[r²SCAN+rVV10] ordered CdSe₀.₅S₀.₅ [P-4m2, #115]: specific heat at constant volume at 298 K = 0.281 J/(g K)
[r²SCAN] CaLa2F8 [C2/m]: specific heat at constant volume at 298 K = 0.517 J/(g K)